[MACE-MPA-0 (machine-learned potential)] barium aluminum tantalate [P4/mmm, tetragonal]: G_Hill = 96.43 GPa, E_Hill = 237.7 GPa, C11 = 284.6 GPa, C12 = 96.77 GPa, C13 = 100.2 GPa, C33 = 191.4 GPa
[CHGNet 0.3.0 (machine-learned potential)] wurtzite boron phosphide: G_Hill = 27.29 GPa, E_Hill = 77.25 GPa, C11 = 196.5 GPa, C12 = 120.8 GPa, C13 = 133.1 GPa, C33 = 198.6 GPa; vs experimental value: BP (F-43m): shear modulus = 136 GPa, Young's modulus = 324 GPa
[DFT-PBEsol] cubic cadmium telluride: G_Hill = 14.15 GPa, E_Hill = 38.09 GPa, C11 = 52.74 GPa, C12 = 35.66 GPa, C44 = 19.84 GPa; vs experimental value: shear modulus = 14.2 GPa, Young's modulus = 37 GPa (zincblende), C11 = 53.51 GPa (zincblende, 298 K), C12 = 36.5 GPa (cubic, single crystal, 300 K, ultrasonic or resonance frequency), C44 = 20.4 GPa (cubic)
[GFN1-xTB (tight binding)] In5AlP6 [P-4m2]: G_Hill = 26.71 GPa, E_Hill = 70.97 GPa, C11 = 110.4 GPa, C12 = 41.65 GPa, C13 = 57.25 GPa, C33 = 88.83 GPa